DD-RSH-CAM predicts that Gd on Ga's site in zinc-blende GaSb (space group F-43m) has an only stable charge of 0.00 e.
r²SCAN+rVV10 with HSE06 band edges predicts that a Bi-for-Sb substitution in GaAlSb2 (space group #115) (ordered alloy) has an only stable charge of 0.00 e.
hybrid DFT (HSE06) predicts that a Sc-for-In substitution in InAl3As4 (space group #215) (ordered alloy) has an only stable charge of 0.00 e.
hybrid DFT (HSE06) predicts that an Er-for-Ga substitution in α-gallia (remark: a further charge may be stable) has an only stable charge of 0.00 e.